Calculated properties

The reaction pyridine → C5H4N* + H* (by C-H scission) on bare (110) face of molybdenum (1.12 nm² periodic slab model) was studied in r2SCAN+rVV10 (remark: not checked against measurements), where its reaction energy (from the separated reactants to the adsorbed products) equals -3.29 eV. Within RPBE//rev-vdW-DF2, the fragmentation of the adsorbed Ru(TMM)(CO) complex into surface-bound Ru(CO) and TMM species on the ruthenium (10-15) surface (tmm: trimethylenemethane) (remark: this method puts whole depositions too far uphill) is found to have a reaction energy (each species adsorbed separately) of 0.02 eV.